DFT results

Mn5B2Ge [Fmmm], neutral B-on-Ge antisite, 32-atom cell by SOGGA11 -> density of states N(E) averaged over approximately E_F ± 0.4 eV 0.993 states/eV per atom, spin polarization near E_F 18.16 %, total spin magnetic moment of the cell 26.72 Bohr magnetons, maximum local spin moment 1.568 Bohr magnetons
Ti2Cd [C2/m] by PBEsol -> density of states N(E) averaged over approximately E_F ± 0.4 eV 0.760 states/eV per atom
La3Co2Sn7 [P2/m], neutral Sn vacancy (site 1 of 4), 24-atom cell by PBEsol -> density of states N(E) averaged over approximately E_F ± 0.4 eV 0.661 states/eV per atom
HfMn2O3 [P-62c] by r2SCAN+rVV10 -> density of states N(E) averaged over approximately E_F ± 0.4 eV 0.272 states/eV per atom, spin polarization near E_F -81.65 %, maximum local spin moment 4.072 Bohr magnetons, alloy formation enthalpy from the P-62m parent compounds HfO and MnO -150.0 meV/atom
HfCo2Ga [P4/mmm] by HSEsol (remark: doubtful: the average over energy may be far from the value at the Fermi level itself, and can even change the other way) -> density of states N(E) averaged over approximately E_F ± 0.4 eV 0.346 states/eV per atom
Pt3Sc2Zn3Zr [Amm2] by LDA -> density of states N(E) averaged over approximately E_F ± 0.4 eV 0.671 states/eV per atom, alloy formation enthalpy from the P-62m parent compounds ScPtZn and ZrPtZn 3.223 meV/atom
CaGePt [P21/c], Al incorporated on the Ge sublattice, 25% Al doping by PBEsol -> density of states N(E) averaged over approximately E_F ± 0.4 eV 0.345 states/eV per atom
boron carbide (B13C2) by HSE06 -> density of states N(E) averaged over approximately E_F ± 0.4 eV 0.179 states/eV per atom
Zr2NiSi2 [C2/m] by BEEF-vdW -> density of states N(E) averaged over approximately E_F ± 0.4 eV 0.550 states/eV per atom
ordered Zr4Zn0.5Cd1.5O [P1] by HSE12s -> density of states N(E) averaged over approximately E_F ± 0.4 eV 0.624 states/eV per atom, alloy formation enthalpy from the C2/m parent compounds Zr4Zn2O and Zr4Cd2O 11.93 meV/atom
Pt9AlSn2 [P4/mmm], Zn substituting for Pt (site 3 of 4), 1 in 36 by PBEsol -> density of states N(E) averaged over approximately E_F ± 0.4 eV 0.355 states/eV per atom
Cu2Ta [P6/mmm], Hf incorporated on the Ta sublattice, on 1 of 12 sublattice sites by r2SCAN+SOC -> density of states N(E) averaged over approximately E_F ± 0.4 eV 0.305 states/eV per atom